Simulation summary

formula & symmetry & system & experimental value & theory & remark & result \\
\hline
the gas-phase dissociation WF2Cl3 → WF2Cl2 + Cl & - & - & - & CCSD(T)//ωB97X-D3(BJ) & not checked against measurements & BDE at 0 K 3.33 eV \\
amorphous HfO2 surface bearing 6.7 OH groups per nm² & - & reaction O-H* + Hf(NMe2)4 → O-Hf(NMe2)3* + HNMe2 (Hf(NMe2)4 = tetrakis(dimethylamido)hafnium) at a full inhibitor layer of butylamine (bound by BuNH2 + OH* → C4H10N* + H2O; 4.2 per nm²), less one molecule per cell,, A = 1.19 nm², P = 10 Pa & - & transition-state theory on r2SCAN+rVV10 & not checked against measurements; from a constrained structure, not a true saddle; one patch of a glass that a learned potential made; the separated products may be too high; the top may be a constrained point on the way into the layer; with estimated vibrations & log10(net TOF / s⁻¹) at 150 °C, without competing reactions -5.4; log10(net TOF / s⁻¹) at 250 °C, without competing reactions -5.8; log10(net TOF / s⁻¹) at 350 °C, without competing reactions -6.1 \\
polar orthorhombic (Pca21) Hf0.5Zr0.5O2 with Ca on 6.25% of the cation sites and compensating vacancies on 3.12% of the O sites & - & no applied stress, one SQS realization with cell contents Hf15Zr15Ca2O62 & - & r2SCAN+rVV10 & - & mean Born charge of calcium 2.54 e; mean Born charge of hafnium 5.18 e; mean Born charge of zirconium 5.27 e; mean Born charge of oxygen -2.61 e \\
trigonal Te & P3121 & interstitial Ni, with the pure elements as reservoirs & - & rev-vdW-DF2 with HSE06 band edges & an unsure finite-size correction; a lower state may be missing; not checked against measurements & defect formation enthalpy with the Fermi energy at midgap 0.49 eV; preferred defect charge q with the electron chemical potential at mid-gap 0.00 e \\
Bi2Zr & Pnnm & r2SCAN cell and atomic positions, with b > a > c & - & LAK & without dispersion, so weakly bound layers or chains may lie too far apart & average Fermi velocity 3.80 ×10⁵ m/s \\
monoclinic (P21/c) ZrO2 with La on 6.25% of the cation sites, compensating vacancies on 1.56% of the O sites and uncompensated vacancies on 1.56% of the O sites & - & stress-free, one quasi-random Zr30La2O62 cell & - & r2SCAN meta-GGA & not checked against measurements & short lattice constant of the pseudocubic cell 5.166 Å; median of the three pseudocubic lattice parameters 5.256 Å; longest pseudocubic lattice parameter 5.343 Å \\
H-covered Ge(001)-2×1 & - & reaction SiH4(g) + H* → SiH3* + H2(g) (exchange with a surface group; the molecule's Si atom gives one of its own H atoms to the leaving group, and takes the surface's) at a surface Ge atom, cell cross-section 2.56 nm² parallel to the surface & - & ωB97M-V//r2SCAN+rVV10 & not checked against measurements & transition-state energy relative to the adsorbed state 2.57 eV; ΔE‡ measured from the infinitely separated reactants 2.30 eV; energy barrier of the reverse surface reaction, from adsorbed products 2.58 eV; overall kinetic barrier for reaction and desorption (largest cumulative climb between any state and a later one) 2.57 eV \\
Ga12PtY4 & Im-3m & cell and coordinates from the r²SCAN meta-GGA & - & r2SCAN + SOC & - & average Fermi velocity 6.76 ×10⁵ m/s \\
amorphous InGaZnO4 (cooled at 270 K/ps) & - & O atom (bonded to 2 Ga and 2 Zn at 1.88 to 2.43 Å), defect-free, quenched sample 4 & - & r2SCAN with semicore states & such values missed their lab check; a learned potential made the glass & ¹⁷O C_Q 4.58 MHz \\
amorphous In-Ga-Zn-O (In:Ga:Zn = 3:1:1) & - & Zn atom (bonded to 5 O; 3.86 Å from the defect) at an O vacancy (charge 0; the missing O was bonded to 3 In and 1 Ga; nearest metals In at 1.7 Å, Ga at 1.7 Å, In at 2.6 Å, In at 2.8 Å and In at 3.5 Å) & - & r2SCAN meta-GGA & such values missed their lab check; a learned potential made the glass & ⁶⁷Zn quadrupolar coupling constant C_Q -24.7 MHz; asymmetry η_Q of the quadrupole coupling tensor 0.72 \\
clean (110) surface of molybdenum & - & one impact of a neutral 5 eV H atom, θ_i = 0° from the normal, aim point 0.1 Å off the topmost Mo, impact parameter b = 0.10 Å (top Mo) and 1.47 Å (Mo, 2.1 Å deep), T_slab = 0 K, depth = 0 at the topmost host atom, positive downward & - & r2SCAN molecular dynamics & one trajectory, not a mean; leaves out the loss to the electrons, which may be larger & projectile–nearest-atom separation at 0.3 fs 2.81 Å; projectile–nearest-atom separation at 2.1 fs 2.18 Å; projectile–nearest-atom separation at 3.8 fs 1.55 Å; projectile–nearest-atom separation at 5.9 fs 1.07 Å; projectile–nearest-atom separation at 6.8 fs 1.23 Å; projectile–nearest-atom separation at 8.7 fs 1.89 Å \\
InLuPd & P-62m & - & a = 7.629, c = 3.684 Å (Fe2P type) & r2SCAN meta-GGA & - & lattice parameter along the a axis 7.660 Å; c lattice constant 3.6787 Å \\